Formula	Case	Theory	Remark	Result
pristine Ir(111)	C atom (in C14H17Ru; bonded to 2 H and 2 C; one of 2 alike) of the adsorbed product of the step Ru(EtCp)2 → C14H17Ru* + H* (Ru(EtCp)2 dissociates at a C-H bond of an ethyl's CH3), 0.98 nm⁻² coverage	r²SCAN on r²SCAN+rVV10 geometries	the product may have lower forms	ground-state partial charge on C from Bader analysis -0.01 e; Bader charge of C with the core hole (hole charge included) -1.07 e; change in adsorbate Bader electron population from the ground state to the core-hole state (overestimates electron transfer) 0.45; initial-state ΔBE(C 1s) range across like atoms (max − min) 0.10 eV
bimolecular gas-phase insertion step SiCl₂ + MoOF₄ → MoO(SiCl₂F)F₃	-	collision theory for hard spheres 5 Å across	not checked against measurements; no saddle was found, and the real rate may be far lower; may be far slower at low pressure	upper bound on log10(k_∞/cm³ molecule⁻¹ s⁻¹) at 100 °C -9.6; upper bound on log10(k_∞/cm³ molecule⁻¹ s⁻¹) at 200 °C -9.5; upper bound on log10(k_∞/cm³ molecule⁻¹ s⁻¹) at 300 °C -9.5; upper bound on log10(k_∞/cm³ molecule⁻¹ s⁻¹) at 400 °C -9.4